DFT results

BaCdSbH [P3m1] by G0W0 from r2SCAN (with r2SCAN's spin-orbit coupling added) → calculated least direct gap by G0W0 with spin-orbit coupling 1.62 eV, calculated excess of the least direct gap over the band gap by G0W0 with spin-orbit coupling 0.05 eV